First-principles data

1. gas-phase reaction HfCl4 + HF → HfFCl3 + HCl: r2SCAN-D4//PBE0-D3(BJ) (remark: not checked against measurements; the reactants first form a complex; the barrier from the reactants' complex may be much higher) activation enthalpy at 298 K (one step, from separated reactants) -12.1 kJ/mol
2. the gas-phase reaction BMe2(vinyl) → BHMe2 + C2H2: r2SCAN-D4//PBE0-D3(BJ) (remark: not checked against measurements) activation enthalpy at 298 K (one step) 217.6 kJ/mol
3. gas-phase reaction Rh(C5Me5)(cod) + NH3 → Rh(NH2)(cod) + C5Me5H, cod: 1,5-cyclooctadiene: PBE0-D3(BJ) (remark: not checked against measurements; the saddle lies below the separated products; the barrier from the reactants' complex may be much higher) activation enthalpy at 298 K (one step, from separated reactants) 172.4 kJ/mol, activation entropy at 298 K and 1 bar (one step, from separated reactants) -167 J/(mol K)
4. gas-phase reaction Ba(iPr-amd)2 + H2O → Ba(OH)(iPr-amd) + HiPr-amd, iPr-amd: N,N'-diisopropylacetamidinato: ωB97M(2)//PBE0-D3(BJ) (remark: not checked against measurements; the saddle lies below the separated products; the reactants first form a complex; the barrier from the reactants' complex may be much higher) activation enthalpy at 298 K (one step, from separated reactants) -68.6 kJ/mol